Crystal; Space group; Case; Functional; Remark; Result; expt.
Cu2Zn(100) surface; #139; slab thickness = 5.3 Å; PBEsol; -; surface energy σ 1.58 J m⁻²; -
SnGeSb4Te8; #12; sheet, 1 ML; PET-MAD-S 1.6 (machine-learned potential); doubtful: it includes the strain energy of another functional's geometry; formation enthalpy -0.13 eV atom⁻¹; -
Ba2TiTaO6; #123; -; PBE; -; density of electronic states g(E) within roughly 0.4 eV on either side of the Fermi level 0.229 states/eV per atom; -
WSiC2; #156; C_Si^{×} (site 2 of 2), 32-atom host supercell; vdW-DF-cx; -; density of electronic states g(E) within roughly 0.4 eV on either side of the Fermi level 0.353 states/eV per atom; -
InAl2Sb3; P3m1; (11-20) surface, 6.7 Å film; PET-MAD-S 1.6+D3(BJ) (machine-learned potential); -; surface energy σ 0.70 J m⁻²; -
NiGaS2Br2; -; sheet; HSE06; doubtful: a missing or small moment may come from starting with too little spin, or none; total magnetic moment per atom 0.00 Bohr magnetons per atom; -
LaRuSi; P4/nmm; Sb substituting for Si, 1 in 8; PBE; -; density of electronic states g(E) within roughly 0.4 eV on either side of the Fermi level 0.690 states/eV per atom; -
2H-SnS2; #164; sheet, 4-layer; PBE+D3(BJ); -; directionally averaged hole effective mass (harmonic mean) 1.873 m_e; -
NiAs-type PdSb(10-10) surface; -; slab thickness = 10.6 Å; PBE; -; workfunction 4.51 eV; -
InGa3AlP5(11-20) surface; #160; slab thickness = 3.9 Å; r2SCAN; -; surface energy σ 0.67 J m⁻²; -
Mg4PBr5(10-10) surface; #189; slab thickness = 13.6 Å; r2SCAN; -; "average nearest-neighbor distance 2.540 angstrom; film thickness (nucleus to nucleus) 11.64 angstrom; closest atom–atom distance 2.413 angstrom"; -
NbWIr2O8; #65; V_Ir^{×}, 24-atom host supercell; PBEsol; doubtful; density of electronic states g(E) within roughly 0.4 eV on either side of the Fermi level 0.369 states/eV per atom; -
Cd; -; (001) film, approx. thickness 11 Å, Mn instead of the outermost Cd; PBE; -; workfunction 3.67 eV; -
NbP; I41md; (110) surface, 12.9 Å film; r2SCAN; doubtful: it includes the strain energy of another functional's geometry; surface energy σ 2.24 J m⁻²; -
CrMnTe2; #164; -; PET-OMat-S (machine-learned potential); -; atomic volume 23.2 A^3/atom; -
ordered AlSe0.75S0.25; #156; Sn_Al (site 4 of 4), doped with 6.25% tin; PBE+rVV10L; doubtful: the moment doesn't fit the electron count, so bands are partly filled on this k-mesh; "net μ_spin per cell 0.552 μ_B; largest atomic spin magnetic moment 0.045 μ_B"; -
Li8HfO6; #148; N_O, doped with 16.7% nitrogen; PBE; -; "unit cell dimension a 5.531 angstrom; lattice constant c 15.63 angstrom; doped-site bond distance d_avg, averaged over the 6 nearest neighbours 2.103 angstrom; volumetric strain based on volume per atom 2.923 %"; -
AuCd3; #221; -; PBEsol; -; "unit cell dimension a 4.249 angstrom; volumetric mass density 11.56 g/cm3; average nearest-neighbor distance 3.005 angstrom; closest atom–atom distance 3.005 angstrom"; AuCd3 (Cu3P type, P63cm): density = 10.88 g/cm³ (X-ray density, X-ray diffraction)
Ni3Ga2Sb2; #12; -; MACE-MPA-0 (machine-learned potential); -; wavenumber of the lowest-lying optical phonon at the Brillouin zone centre (negative if imaginary) 71.43 1/cm; -
ordered Hf0.5Ti0.5Si(110) surface; #11; slab thickness = 15.1 Å; PW91; -; workfunction 3.08 eV; -
β-tin-type InSb; #119; Sb_In^{×}, Sb-rich environment, 32 atoms per supercell; PET-OMat-S (machine-learned potential); -; formation energy E_f 0.40 eV; -
C; -; Si substituting for C in a sheet, under +3.2% of biaxial strain in its plane, 1 in 32; SevenNet-l3i5 (machine-learned potential); -; substitution energy 3.20 eV; -
IrPdGe2(010) surface; #26; slab thickness = 12.4 Å; r2SCAN; -; surface energy σ 1.59 J m⁻²; -
AgCuCl2; P3m1; (11-20) surface, 7.9 Å film; HSEsol; -; E_vac − E_VBM 6.69 eV; -
ordered Sc0.6Ga0.4N; #139; -; PBE; -; directionally averaged hole effective mass (harmonic mean) 0.286 m_e; -
PbCdTe2; #160; Au_Cd, sublattice concentration 1/7; r2SCAN+D3(BJ); doubtful; substitution energy 1.19 eV; -
zinc-blende GaN; F-43m; (110) surface, 8.0 Å film; LDA; -; computed minimum direct energy gap 1.473 eV; bulk GaN (zincblende, F-43m): band gap = 3.3 eV (0 K)
In2Ga2AsN3; #6; -; r2SCAN; -; density of electronic states g(E) within roughly 0.4 eV on either side of the Fermi level 0.102 states/eV per atom; -
ordered Sn0.0625Si0.4375Ge0.5; #216; -; PBE; -; atomic volume 23.0 A^3/atom; -
D88 V5Si3; -; W_V (8-fold site), sublattice concentration 1/20; PBE; doubtful; net μ_spin per cell 0.946 μ_B; -
zinc-blende GaP(110) surface; -; slab thickness = 9.6 Å; PBE0@PBE; -; E_vac − E_VBM 6.10 eV; ionisation energy = 5.98 eV (single crystal, (110) face, 1x1 surface)
PdAg2; -; (001) film, t_film ≈ 9 Å, surface ∥ parent {110}_cubic, outermost Ag → Li; PBE; -; density of states at the Fermi energy 0.255 states/eV per atom; -